r²SCAN+rVV10 run on bare, unpassivated (110) RuAl, F atom (bonded to Al and Ru of the surface) of reacted HF (split into F (on Al and Ru) and H (on Ru)), θ = 1.00 nm⁻² (remark: other products may be lower) finished: bond length between adsorbate F and surface Al = 1.76 Å, bond length between adsorbate F and surface Ru = 2.42 Å, height along the surface normal, measured from the adsorbate-free slab's topmost heavy atom = 1.5 Å
r²SCAN+rVV10 run on bare, unpassivated (10-10) AlN, F atom (bonded to Al of the surface) of reacted SiF4 (split into F3Si (on Al and N) and F (on Al)), θ = 1.08 nm⁻² (remark: other products may be lower) finished: bond length between adsorbate F and surface Al = 1.70 Å, height along the surface normal, measured from the adsorbate-free slab's topmost heavy atom = 1.8 Å
r²SCAN+rVV10 run on bare, unpassivated (110) NiAl, F atom (bonded to Al of the surface) of reacted CF3 (split into CF2 (on Ni) and F (on Al)), θ = 1.08 nm⁻² (remark: other products may be lower) finished: bond length between adsorbate F and surface Al = 1.69 Å, height along the surface normal, measured from the adsorbate-free slab's topmost heavy atom = 1.9 Å
r²SCAN+rVV10 run on amorphous Al2O3 with a surface fluorine density of 7.2 nm⁻², surface F atom (bonded to Al; 1.5 Å below the surface's top heavy atom) (remark: one small patch, and a learned potential made the glass; the surface is metastable, as it has a lower form) finished: interatomic distance between bonded F and Al atoms = 1.63 Å
r²SCAN+rVV10 run on Si(100)-(2×1), with one F on each dimer atom, surface F atom (bonded to Al of the adsorbate; 1.0 Å below the adsorbate-free surface's top heavy atom) beside reacted AlMe3 (split into C2H6AlF (with F from the slab, on F) and CH3 (on Si)), coverage 0.85 per nm² (remark: other products may be lower) finished: interatomic distance of the F-Al bond (substrate to adsorbate) = 1.72 Å